Crystal; Space group; Case; Method; Result
Sn2InI5; Cmcm, orthorhombic; -; r2SCAN meta-GGA; "D_calc 4.31 g/cm3; energy above the convex hull of competing phases 46 meV/atom; cohesive energy 2.39 eV atom⁻¹"
Hf7CaS12; C2/m, monoclinic; compare: mixture; PBEsol against the same mixture relaxed again; PBEsol energy relative to the mixture of competing phases 23 meV/atom
SrMnTeO6; P312; -; r2SCAN meta-GGA; theoretical band gap 2.83 eV
Zr2CsAs3; P-3m1, trigonal; -; r2SCAN meta-GGA; E_form -1.06 eV atom⁻¹
TiSb2; I4/mcm; (101) surface; r2SCAN meta-GGA; surface energy 0.94 J m⁻²
MgZnAl2GeTe3; Pc; carriers: holes; HSE06 without spin-orbit coupling, averaged at 300 K, over all directions; ⟨m_h*⟩ (HSE06 w/o SOC) 0.70 m_e
Ba2ZrO4; Pnma; -; r2SCAN+rVV10; "D_calc 5.33 g/cm3; cohesive energy 6.36 eV atom⁻¹"
TaTi2O2N; Pm, monoclinic; -; r2SCAN meta-GGA; average volume per atom 10.6 Å3/atom